DFT results

With r2SCAN meta-GGA, we obtain for PtS4Se4Sn3 (C2/m, No. 12) (remark: doubtful: it includes the strain energy of another functional's geometry) an enthalpy of mixing ΔH_mix from the R-3m end members Sn3PtS8 and Sn3PtSe8 of 10.19 meV per atom.